Simulation summary

| Compound | System | Theory | Remark | Incorporation energy (negative if favourable) [eV] |
|---|---|---|---|---|
| clean Si(001)-2×1 whose outermost atomic layer is As | reaction In (adatom) + As (top layer) → In (top layer) + As (adatom) (incorporation of an adatom), surface supercell of 2.36 nm² | rev-vdW-DF2//r²SCAN+rVV10 | not checked against measurements | 0.72 |